Computed values

According to HSE06+BSE, ScHOSe (P2_1/m, no. 11) has an exciton binding energy (lowest direct state) of 0.288 eV and an optical gap (lowest bright exciton) of 2.570 eV.
At the HSE06+BSE level, Sr2CN2F2 (P-3m1, no. 164) (-0.5% [1-100] uniaxial strain) shows an exciton binding energy (lowest direct state) of 1.328 eV and a refractive index at λ = 589 nm from the Bethe–Salpeter equation of 1.678.
At the HSE06+BSE level, KScSe2 (R3m) shows an exciton binding energy (lowest direct state) of 0.439 eV and an optical gap (lowest bright exciton) of 2.575 eV.
At the HSE06+BSE level, Ba2AuAlO4 (P4/mmm, no. 123) shows an exciton binding energy (lowest direct state) of 0.560 eV.
At the HSE06+BSE level, YNbO4 (P2/c) (+1.2% uniaxial strain along [100]) shows an exciton binding energy (lowest direct state) of 1.091 eV, an optical gap (lowest bright exciton) of 4.855 eV and a refractive index at λ = 589 nm from the Bethe–Salpeter equation of 2.235.
At the G0W0+BSE level, NaAlGeO4 (I-4, no. 82) shows an exciton binding energy (lowest direct state) of 1.297 eV, an optical gap (lowest bright exciton) of 6.565 eV and a refractive index at λ = 589 nm from the Bethe–Salpeter equation of 1.581.
According to HSE06+BSE, CsRb2MgCl5 (Immm, no. 71) (in the CsRb2MgBr5 lattice) has an exciton binding energy (lowest direct state) of 1.056 eV, an optical gap (lowest bright exciton) of 4.555 eV and a refractive index at λ = 589 nm from the Bethe–Salpeter equation of 1.687.
Measurements on LaNbO4 (fergusonite, C2/c) find a refractive index of 2.094 (single crystal, middle principal value). At the HSE06+BSE level, t-lanthanum orthoniobate (remark: doubtful) shows an exciton binding energy (lowest direct state) of 0.851 eV, an optical gap (lowest bright exciton) of 5.225 eV and a refractive index at λ = 589 nm from the Bethe–Salpeter equation of 2.159.
According to HSE06+BSE, Ba2PbF6 (Immm, no. 71) has an exciton binding energy (lowest direct state) of 1.474 eV, an optical gap (lowest bright exciton) of 5.189 eV and a refractive index at λ = 589 nm from the Bethe–Salpeter equation of 1.724.
According to HSE06+BSE, K3ScCl6 (R-3, no. 148) (+1.6% [0001] uniaxial strain) has an exciton binding energy (lowest direct state) of 2.358 eV, an optical gap (lowest bright exciton) of 3.939 eV and a refractive index at λ = 589 nm from the Bethe–Salpeter equation of 1.754.
At the HSE06+BSE level, NaClF2 (C2/m, no. 12) shows an exciton binding energy (lowest direct state) of 3.925 eV.
At the G0W0+BSE level, Mg2TaN3 (Cmc2_1, no. 36) shows an exciton binding energy (lowest direct state) of 0.478 eV and a refractive index at λ = 589 nm from the Bethe–Salpeter equation of 2.292.
At the G0W0+BSE level, MnC2N2SeS (Cm, no. 8) (remark: not the ground state) shows an exciton binding energy (lowest direct state) of 0.744 eV, an optical gap (lowest bright exciton) of 4.886 eV and a refractive index at λ = 589 nm from the Bethe–Salpeter equation of 1.980.
At the HSE06+BSE level, KY2NbO6 (C2/m, no. 12) shows an exciton binding energy (lowest direct state) of 1.060 eV, an optical gap (lowest bright exciton) of 4.429 eV and a refractive index at λ = 589 nm from the Bethe–Salpeter equation of 2.051.
According to HSE06+BSE, Rb2PbZnF6 (Fm-3m) (at 7.5 GPa) has an exciton binding energy (lowest direct state) of 1.044 eV, an optical gap (lowest bright exciton) of 5.242 eV and a refractive index at λ = 589 nm from the Bethe–Salpeter equation of 1.730.
According to HSE06+BSE, Ba2CN2Cl2 (C2/m, no. 12) (in the Sr2CN2Cl2 lattice) has an exciton binding energy (lowest direct state) of 1.115 eV, an optical gap (lowest bright exciton) of 4.801 eV and a refractive index at λ = 589 nm from the Bethe–Salpeter equation of 1.983.
At the G0W0+BSE level, CsBrI2 (R-3m, no. 166) shows an exciton binding energy (lowest direct state) of 1.546 eV and an optical gap (lowest bright exciton) of 3.166 eV.
At the HSE06+BSE level, SBr (Aea2, no. 41) (2 GPa) shows an exciton binding energy (lowest direct state) of 0.895 eV and an optical gap (lowest bright exciton) of 2.405 eV.
At the HSE06+BSE level, Mg5ZnO6 (P-6m2) (at 8 GPa) shows an exciton binding energy (lowest direct state) of 0.638 eV, an optical gap (lowest bright exciton) of 4.201 eV and a refractive index at λ = 589 nm from the Bethe–Salpeter equation of 1.798.
At the G0W0+BSE level, SrH2SnO2BrCl (Cm, no. 8) shows an exciton binding energy (lowest direct state) of 0.522 eV, an optical gap (lowest bright exciton) of 3.794 eV and a refractive index at λ = 589 nm from the Bethe–Salpeter equation of 2.110.
According to HSE06+BSE, RbK2LaCl6 (R3, no. 146) (+4.5% [0001] uniaxial strain) (remark: doubtful) has an exciton binding energy (lowest direct state) of 2.383 eV, an optical gap (lowest bright exciton) of 5.065 eV and a refractive index at λ = 589 nm from the Bethe–Salpeter equation of 1.683.
According to HSE06+BSE, La2SrSnO6 (R-3, no. 148) (remark: doubtful) has an exciton binding energy (lowest direct state) of 0.837 eV, an optical gap (lowest bright exciton) of 5.089 eV and a refractive index at λ = 589 nm from the Bethe–Salpeter equation of 2.046.
At the HSE06+BSE level, FrBe2BO3F2 (R32, no. 155) (biaxial ε_∥ = +1%, (0001) plane) shows an exciton binding energy (lowest direct state) of 0.957 eV and a refractive index at λ = 589 nm from the Bethe–Salpeter equation of 1.592.
At the HSE06+BSE level, KHBr2 (C2/c, no. 15) (in the KHI2 lattice) shows an exciton binding energy (lowest direct state) of 1.515 eV, an optical gap (lowest bright exciton) of 4.211 eV and a refractive index at λ = 589 nm from the Bethe–Salpeter equation of 1.762.